Computed values

## H-terminated Si(100)-(2×1) (one H per dimer atom), etch step H2O2(g) → H2O (near the surface, with no covalent bond to it) + O (on a further Si and its neighbour Si), with the surface's Si-Si parted (the first reaction of H2O2 near the Si-Si dimer bond of (*Si)2(*SiH)SiH; biaxially strained by +2%), 1.23 nm² supercell
rev-vdW-DF2//r2SCAN+rVV10 results
remark: r2SCAN+rVV10 missed its lab check on barriers; another bond may react more easily
activation barrier relative to the adsorbed reactants: 0.60 eV
ΔETS vs. isolated reactants: 0.30 eV
backward activation energy Ea,b: 5.01 eV
overall reaction barrier, taken as the greatest climb from any state to one after it: 0.60 eV

## monoclinic ZrO2 (P21/c), Ge on Zr's site next to interstitial O, charge +2, on the O site with 3 Zr at 2.05 to 2.16 Å, atom: Zr with 8 O at 2.06 to 2.34 Å, 2.3 Å from the defect
r2SCAN ΔSCF results
remark: such values missed their lab check, which had only other elements
change in zirconium 3d binding energy from its perfect-crystal value: 0.53 eV
Zr 3d BE shift due to initial-state effects, relative to the perfect lattice: 0.60 eV
ΔEB(Zr 3d) due to final-state effects (vs. the pristine host): -0.07 eV

## amorphous Ga2O3, O atom (bonded to 3 Ga; 3.96 Å from the defect) at interstitial H (charge +1; as a hydroxyl; nearest metals Ga at 2.5 Å, Ga at 2.7 Å, Ga at 2.8 Å, Ga at 2.8 Å and Ga at 2.8 Å)
HSE06 on r2SCAN geometries results
remark: such values missed their lab check; a learned potential made the glass
nuclear quadrupole coupling constant C_Q of ¹⁷O: 5.33 MHz

## Mo(110) at a terrace loading of 3.6 F/nm², etch step *MoO2F + *F → MoO2F2(g) (the Mo is an adatom, and takes F from the terrace), surface unit cell of 1.12 nm²
r2SCAN+rVV10 results
q_Bader(F, reacting atom) at the TS: -0.72 e

## W(110) with adsorbed CH2NH
r2SCAN+rVV10//rev-vdW-DF2 results
remark: the same calculation in rev-vdW-DF2 missed its lab check on binding energies
G_ads (harmonic), 10 Pa, 200 °C: -1.88 eV
G_ads (harmonic), 10 Pa, 300 °C: -1.61 eV
G_ads (harmonic), 10 Pa, 400 °C: -1.34 eV

## aniline adsorbed on bare monoclinic WO3(001), coverage 0.92 per nm², intact
r2SCAN+rVV10 results
E_ads (negative for stable adsorption): -1.57 eV

## electron-induced loss of a singly charged chlorine cation from gas-phase ZrHCl leaving neutral ZrH and 2 free electrons
CCSD(T)//ωB97X-D3(BJ) results
remark: not checked against measurements; a ground state's spin is unsure
reaction threshold energy from thermochemistry at 0 K: 18.20 eV

## a-In–Ga–Zn–O with cation ratio In:Ga:Zn = 1:2:1, O atom (bonded to 2 In and 1 Ga; 2.49 Å from the defect) at an O vacancy holding one H (charge -1; as H on metal; the missing O was bonded to 1 In and 2 Ga; nearest metals Ga at 1.9 Å, In at 2.5 Å, Ga at 2.7 Å, In at 3.0 Å and In at 3.6 Å)
HSE06 on r2SCAN geometries results
remark: such values missed their lab check; a learned potential made the glass; metals trap two of the electrons, and in HSE06 such forms are almost never as stable as charge +1; includes a lasting rearrangement of the glass
nuclear quadrupole coupling constant C_Q of ¹⁷O: 6.82 MHz